Computed values

AlO(OH) (R3m) by r²SCAN+rVV10 → heat of formation -2.52 eV atom⁻¹ [measured: AlO(OH) (boehmite, Cmcm): formation enthalpy = -985.3 kJ/mol (298 K)]
trigonal In4Sr2BaSe5 (P-3m1) by r²SCAN+rVV10 → heat of formation -1.36 eV atom⁻¹
tetragonal SnAl5Ga2Mn6 (P4/nmm) by r²SCAN → heat of formation -0.24 eV atom⁻¹
orthorhombic ordered KMgAs0.5P0.5 (Pmna) by HSE → heat of formation -0.76 eV atom⁻¹
perovskite CrScO3 by r²SCAN → heat of formation -3.14 eV atom⁻¹
MoAs23Te24Se24 (P1) by r²SCAN+rVV10 → heat of formation -0.04 eV atom⁻¹
CsBa4Ge5 (Cmcm) by r²SCAN+rVV10 → heat of formation -0.63 eV atom⁻¹
rhombohedral Ga4Pt3Fe (R3) by r²SCAN → heat of formation -0.49 eV atom⁻¹
tetragonal Pt5Pd3Ni2 (P4/mmm) by r²SCAN → heat of formation -0.07 eV atom⁻¹
orthorhombic AlOsTi2 (Pmma) by r²SCAN → heat of formation -0.57 eV atom⁻¹
rhombohedral OsSc6NaI12 (R-3) by r²SCAN → heat of formation -1.29 eV atom⁻¹
monoclinic Pt4Co5Mn (C2) by r²SCAN → heat of formation -0.21 eV atom⁻¹
orthorhombic BeZnS2 (Pca2_1) by r²SCAN → heat of formation -1.09 eV atom⁻¹
orthorhombic V2AuAgO6 (Cmcm) by r²SCAN+U → heat of formation -1.66 eV atom⁻¹
hexagonal Nb2CP (P6_3/mmc) by r²SCAN → heat of formation -0.89 eV atom⁻¹
tetragonal Bi2Gd4O9 (I4/m) by r²SCAN → heat of formation -2.90 eV atom⁻¹
trigonal Ni2Mg3 (P-3m1) by r²SCAN → heat of formation 0.01 eV atom⁻¹
rhombohedral Ag3Cs9Sb2I6 (R-3m) by r²SCAN+rVV10 → heat of formation -1.23 eV atom⁻¹
tetragonal Al2BeSiAs4 (I-4) by HSE → heat of formation -0.44 eV atom⁻¹
monoclinic LiBiO4H2 (Pm) by r²SCAN+rVV10 → heat of formation -1.20 eV atom⁻¹
NbV2O6 (Pc) by r²SCAN+U → heat of formation -2.70 eV atom⁻¹
trigonal Nb8TaC3P5SBr (P3m1) by r²SCAN+D4 → heat of formation -1.00 eV atom⁻¹
tetragonal Ga3Pt4I (P4/mmm) by r²SCAN+rVV10 → heat of formation -0.30 eV atom⁻¹
RhPt5Ge2 (P2/m) by r²SCAN → heat of formation -0.33 eV atom⁻¹
chalcopyrite BeSiAs2 by r²SCAN → heat of formation -0.29 eV atom⁻¹
tetragonal RhAl8Ag15B8Se32 (P-4) by r²SCANh → heat of formation -0.45 eV atom⁻¹
orthorhombic Ge3I4Br2 (Fdd2) by r²SCAN+rVV10 → heat of formation -0.36 eV atom⁻¹
Sn3GeSe4 (Pmc21) by r²SCAN+rVV10 → heat of formation -0.41 eV atom⁻¹
V5NiRh2 (P-4m2) by r²SCAN → heat of formation -0.29 eV atom⁻¹
rhombohedral CeIn7B8O24 (R-3) by r²SCAN → heat of formation -2.40 eV atom⁻¹
BiMo2O7 (P2/c) by r²SCAN → heat of formation -1.91 eV atom⁻¹
monoclinic Zr6Y6N11 (C2/m) by r²SCAN → heat of formation -1.88 eV atom⁻¹